Calculations on CrTlF4 (C2/c) with the learned potential PET-OMATPES, at its own relaxed structure and not DFT's yield a MLIP-relaxed volume of 17.20 Å3/atom, a formation energy from a machine learning potential at its own optimized geometries of -2.738 eV atom⁻¹ and a ML-potential decomposition energy (negative if stable, all structures relaxed with the same potential) of 49 meV per atom.
Calculations on Bi2RbF7 (C2) with hybrid DFT (HSE06) yield a theoretical direct gap E_g^dir of 6.84 eV.